1. amorphous SiO2 after drying, with 1.4 free OH/nm² and exposed, strained Si centers, surface Si atom (bonded to 4 O, and to S of the adsorbate; 1.5 Å below the adsorbate-free surface's top heavy atom) beside intact adsorbed MeSH, coverage 0.69 per nm²: r2SCAN ΔSCF on r2SCAN+rVV10 geometries (remark: its lab check passed, but had no case like this; one small patch, and a learned potential made the glass; the surface is metastable, as it has a lower form) Si 2p3/2 core-level binding energy (CLBE, from the surface's pre-adsorption vacuum level, aligned to one measured peak) 109.30 eV, silicon 2p3/2 core-electron binding energy shift (ΔCEBE) from the same level in the substrate 0.49 eV, Si 2p3/2 CLS in the initial-state approximation, relative to the substrate peak 0.90 eV, final-state contribution to the Si 2p3/2 core-level shift relative to the substrate peak -0.41 eV
2. TiN(111) covered by a complete O layer continuing the N sublattice, with H on one third of the O atoms, MoCl5 adsorbed on a full inhibitor layer of trimethoxy(propyl)silane (bound by Si(nPr)(OMe)3 + H* → SiC5H13O2* + CH4O; 1.8 per nm²), less one molecule per cell,, 1.62 nm² cell: optB88-vdW//r2SCAN+rVV10 (remark: not checked against measurements; the adsorbed precursor is ionized, so this holds only at about one per cell) molecular adsorption energy (negative if bound) -2.24 eV
3. amorphous HfO2 bearing 6.7 OH groups per square nanometer, surface O atom (bonded to Hf, and to Hf of the adsorbate; level with the adsorbate-free surface's top heavy atom) beside the adsorbed product of the step O-H* + HfCl4 → O-HfCl3* + HCl, coverage 0.84 per nm²: HSE06 ΔSCF on r2SCAN+rVV10 geometries (remark: its lab check passed, but had no case like this; one small patch, and a learned potential made the glass; the product may have lower forms) O 1s core-level binding energy (CLBE, from the surface's pre-adsorption vacuum level, aligned to one measured peak) 534.68 eV, oxygen 1s core-electron binding energy shift (ΔCEBE) from the same level in the substrate 0.33 eV
4. wurtzite InN (P63mc), Fe interstitial: DFT (r2SCAN) nearest-neighbor Fe-N distance (charge state +3) 1.96 Å, nearest-neighbor Fe-N distance (charge state +2) 1.95 Å
5. gas-phase dissociative ionization e⁻ + AlMe(NMe2)2 → Al(NMe2)2⁺ + CH3 + 2 e⁻: B2GP-PLYP-D3(BJ)//ωB97X-D3(BJ) (remark: not checked against measurements) thermochemical threshold E_th(0 K) 9.74 eV
6. ordered Ga0.25Al0.75P (P-43m), Mo substitutional on Al, an ordered alloy, in the growth that favours it most, with chemical potentials relative to the elements of -1.16 eV for Mo and -1.24 eV for Al: r2SCAN with HSE06 band edges (remark: not checked against measurements) E_f(q = +2, E_F = E_VBM) 1.68 eV, E_f(q = +1, E_F = E_VBM) 1.56 eV, E_f(q = 0, E_F = E_VBM) 2.93 eV, E_f(q = -1, E_F = E_VBM) 4.98 eV, E_f(q = -2, E_F = E_VBM) 7.86 eV, defect formation energy E^f for a mid-gap Fermi level 2.72 eV
7. electron-attachment-induced fragmentation of vapor-phase SnH(NH2)2 into Sn(NH2)2⁻ and neutral H: ωB97M-V//ωB97X-D3(BJ) (remark: not checked against measurements) thermochemical threshold E_th(0 K) 0.98 eV
8. wurtzite ZnO with Ca on 25% of the cation sites, (0001) film at -3% biaxial strain, one quasi-random Zn36Ca12O48 cell, single domain: DFT (r2SCAN) (remark: not checked against measurements) 33 component of the piezoelectric stress tensor e 1.17 C/m2, 31 component of the piezoelectric stress tensor e -0.71 C/m2, 15 component of the piezoelectric stress tensor e -0.62 C/m2, substrate-clamped piezoelectric coefficient (e31,f) -1.36 C/m2
9. Y2Ir3Ge5 (Ibam), r2SCAN structure, axes c < a < b: DFT (r2SCAN) mean Fermi velocity v_F 4.00 ×10⁵ m/s
10. gas-phase protolysis Rh(cod)Cp + N2H4 → Rh(NH2NH)(cod) + CpH, cod: 1,5-cyclooctadiene: transition-state theory with Eckart tunneling on ωB97M-V//ωB97X-D3(BJ) (remark: this method missed its lab check on rates) log10 of the ratio of reaction rate to collision rate at 100 °C in the high-pressure limit -24.9, log10 of the ratio of reaction rate to collision rate at 200 °C in the high-pressure limit -20.9, log10 of the ratio of reaction rate to collision rate at 300 °C in the high-pressure limit -18.2, log10 of the ratio of reaction rate to collision rate at 400 °C in the high-pressure limit -16.3
11. PtSi (Pnma), free-standing 0.84 nm thick (100) film, 12 atomic layers, both faces Si-terminated and cut 0.96 Å above the next Pt layer: DFT (r2SCAN) relaxed interlayer spacing d_1,2 (layers numbered from the top) 0.816 Å, relaxed interlayer spacing d_2,3 (layers numbered from the top) 0.113 Å, relaxed interlayer spacing d_3,4 (layers numbered from the top) 0.854 Å
12. H-terminated Si(100)-(2×1) with one H per dimer atom, reaction Si-H* + Si2Cl6 → Si-Cl* + SiH(SiCl3)Cl2 (ligand's swap with surface hydrogen; SiCl3 = trichlorosilyl), 1.18 nm² cell: r2SCAN+rVV10 (remark: not checked against measurements) adsorption energy prior to reaction (negative values indicate binding) -0.50 eV, overall reaction energy ΔE (isolated reactants → isolated products) 0.03 eV, ΔE_rxn from separated reactants to products still adsorbed on the surface -0.37 eV, energy change on desorption of the product molecule (adsorbed → gas) 0.41 eV
13. free-standing (100) slab of polar orthorhombic (Pca21) HfO2 with 6 cation layers, polar axis c, 1×2 cell, bare, doped with 1 La for Hf and 1 interstitial H per 51 Å² cell, dopants in the second cation layer: r2SCAN+rVV10 (remark: not checked against measurements; includes a lasting rearrangement of the host; includes a move of the H to the surface) mean effective co-ordination number of lanthanum 5.6, average La–ligand distance in the first coordination shell 2.381 Å, average net Bader charge per La atom 2.15 e, d_min(La–H) 2.97 Å, mean change of the bond vectors well away from the dopants 0.03 Å
14. a Ge dangling bond (backed by two Si and one Ge) near the interface of SiO2 on relaxed Si0.25Ge0.75(001), 1.4 Å into the Si0.25Ge0.75 from interface 1, total charge 0, reaction: Ge• + H2 → Ge-H + H: RPBE + transition-state theory with a kT/h prefactor (remark: one path at one site in one model; the released atom ends up bonded, not free; the same calculation in HSE06 missed its lab check) log10(k_f/s⁻¹) with zero-point energy correction at 125 °C -4.1, log10(k_f/s⁻¹) with zero-point energy correction at 400 °C 3.1
15. H atom loss from gas-phase MoHCl3⁻ to give MoCl3⁻: ωB97M-V//ωB97X-D3(BJ) (remark: not checked against measurements) energy change on dissociation at 0 K 2.41 eV
16. HfF4(100) slab, reaction HfI2* + 2 F* → Hf vacancy + HfF2I2(g) at a top Hf atom (originally bonded to 6 F), 1.52 nm² cell: RPBE//r2SCAN+rVV10 (remark: not checked against measurements; a state may be metastable) etch product desorption energy -0.14 eV